- amorphous InGaZnO4 of low density (4.75 g/cm³), In atom (neighbours O at 2.08, 2.09, 2.12 and 2.50 Å; H at 1.92 Å; nearest metal Ga at 3.21 Å; 1.92 Å from the defect) at an O vacancy holding one H (charge +1; as H on metal; the missing O was bonded to 3 In; nearest metals In at 2.2 Å, In at 2.2 Å, In at 3.0 Å, Zn at 3.2 Å and In at 3.7 Å): HSE06 on r²SCAN geometries (remark: such values missed their lab check, which had only other elements; a learned potential made the glass) QCC C_Q for In-115 -198 MHz, quadrupole asymmetry parameter η 0.76